DFT results

r²SCAN run on LuPt₂Ga (Cmcm, #63) finished: net magnetic moment μ = 0.00 μB per atom